Simulation summary

At the r2SCAN meta-GGA level, β-SbO2 (C2/c) shows a magnetic moment of 0.00 Bohr magnetons per atom.
According to PBE (five facets), RuAl (B2) with Al richness of 0.8 has a {100} facet fraction of 91.2 %, an average work function of 3.22 eV and a mean surface stress τ of -1.76 N/m.
According to r2SCAN meta-GGA, AcGaGe (Imma) has a ΔHf of -0.78 eV atom⁻¹.
According to r2SCAN+rVV10, a (10-10) slab of LiZrTe2 (#164) has a work function of 4.47 eV.
According to r2SCAN with independent particles and HSE06's gap, where absorption reaches 1 per μm, KZnP (#194) (gap: HSE06, wavelength: 589, thickness: 500) has an optical absorption edge taken at α = 1 μm⁻¹ of 1.72 eV.
At the r2SCAN+rVV10 level, layered LiRhO2 (#166) shows a magnetic moment of 0.00 Bohr magnetons per atom.
According to learned potential, on a structure that it relaxed and DFT didn't, a (001) slab of AgCuHgI4 (#82) has a ML-potential ΔE_ads(CO) on the ML-relaxed, not DFT-relaxed, structure of -0.48 eV.
At the DFT (PBE) level, a (110) slab of ScCu2Al (#225) shows an E_surf of 1.45 J/m2.
At the r2SCAN meta-GGA level, SmVO4 (I41/a) shows a rigidity modulus of 61 GPa and a modulus of elasticity of 162 GPa.
According to r2SCAN meta-GGA, a (100) slab of HoIrSi3 (#107) has a work function of 4.35 eV.
At the HSE06 hybrid DFT level, Zn3S2F2 (#119) shows a calculated smallest direct gap of 3.69 eV.
At the r2SCAN+rVV10 level, Na3Ca2TaO6 (#70) shows a magnetic moment of 0.00 Bohr magnetons per atom.
At the r2SCAN meta-GGA level, the point defect H_i in LaLuCu4 (#191) shows a binding energy (BE) of one additional H atom of 0.44 eV, a lattice volume expansion due to a single hydrogen interstitial of 3.1 Å3 and a H-induced change in net cell magnetic moment (one atom added) of 0.00 μ_B.
At the HSE06 hybrid DFT level, K2CoIrS4 (#10) shows a calculated smallest direct gap of 1.77 eV.
At the r2SCAN+rVV10 level, NaN3 (#64) shows a calculated VBM–CBM gap of 4.45 eV.
According to r2SCAN meta-GGA, Ba2La6Sb7 (Fm-3m) has a density ρ of 5.51 g/cm3, an energy relative to competing phases of 212 meV atom⁻¹, a cohesive energy of 4.28 eV atom⁻¹ and an electronic DOS g(EF) of 0.09 per eV per atom.
At the r2SCAN meta-GGA level, Ba3La4O9 (#166) shows a cell volume per atom of 18.4 Å³/atom.
At the r2SCAN meta-GGA level, a (111) slab of La2Ru2Al (#15) (remark: perhaps lowered by a distortion) shows an E_surf of 1.12 J/m2.
According to r2SCAN meta-GGA, BaBr2·H2O (#11) has a cell volume per atom of 21.3 Å³/atom.
According to the study of a defect (r2SCAN, against HSE06's band edges), the point defect Na_Sr in Sr2IrTaO6 (#12) has a defect formation energy (DFE) with EF at the center of the band gap, under defect-favoring growth conditions of -0.61 eV.
According to r2SCAN meta-GGA, a (0001) slab of Hf4CS (#194) has a work function of 5.04 eV.
At the HSE06 hybrid DFT level, Li2ZrCl6 (#148) shows a calculated VBM–CBM gap of 4.83 eV.
According to r2SCAN, with faces that PET-OMat relaxed and DFT didn't, MgAlB4 (P6/mmm) has an E_f of a 5 nm particle (ML-relaxed slabs, no DFT relaxation) of -0.053 eV atom⁻¹.
According to r2SCAN+rVV10, NaTbCl4 (#2) has a cell volume per atom of 24.5 Å³/atom.